Calculated properties

thermal ALD of WSi2 on Si-terminated tetragonal WSi2(112) using WCl6 and then SiH3CH3, doses: 10 Pa for 2 s then 100 Pa for 10 s, with 5 s purges by a mean-field microkinetic model on r²SCAN+rVV10//rev-vdW-DF2 (worse than guessing on published processes) (remark: this model missed its lab check; some by-products' volatility is assumed; saturation is unsure, as dense layers rebuild the surface; self-limited growth, with solid C favoured; the amount may depend on the film's assumed reach) → net Si growth per cycle (400 °C) 1.3 atoms/nm², net W growth per cycle (400 °C) 0.64 atoms/nm²
thermal ALD of TiSi2 on Si-terminated C54-TiSi2(111) from Ti(N(CH3)2)2Cl2, then SiCl4, then H2, doses: 10 Pa for 2 s then 100 Pa for 10 s then 100 Pa for 10 s, with 5 s purges by a mean-field microkinetic model on r²SCAN+rVV10//rev-vdW-DF2 (worse than guessing on published processes) (remark: this model missed its lab check; growth from the precursor alone may be false; the model has no sink for the precursor's carbon, so any that stays limits growth; saturation is unsure, as dense layers rebuild the surface; no growth of TiSi2, with solid TiN favoured; that may be false, as this functional puts deposition too far uphill; the precursor alone deposits more if its residues can form a compound; not yet steady) → net Si growth per cycle (300 °C) 0.029 atoms/nm², net Ti growth per cycle (300 °C) 0.029 atoms/nm²
thermal TaSi2 ALD on TaSi2(10-12) with Si termination (TaCp(CO)4 precursor pulse, then SiH3N(CH3)2 co-reactant pulse), doses: 10 Pa for 2 s then 100 Pa for 10 s, with 5 s purges by a mean-field microkinetic model on optB88-vdW//rev-vdW-DF2 (worse than guessing on published processes) (remark: this model missed its lab check; the model has no sink for the precursor's carbon, so any that stays limits growth; saturation is unsure, as dense layers rebuild the surface; no growth of TaSi2, with solid C favoured; that may be false, as this functional puts deposition too far uphill) → net Si growth per cycle (100 °C) 0.00 atoms/nm², net Ta growth per cycle (100 °C) 0.00 atoms/nm²